r2SCAN run on C dangling bond (backed by three C, a C on a Si site of the top layer) with added Br near the interface of SiO2 on the polar faces of 4H-SiC (model 4), at a depth of 1.1 Å in 4H-SiC, measured from interface 1 between its Si face (0001) and SiO2 (remark: one site in one model; shallow levels aren't counted; a lower structure may be missing; its depth differs with its charge) finished: energetically favoured defect charge q throughout the energy gap of 4H-SiC = 0.00 e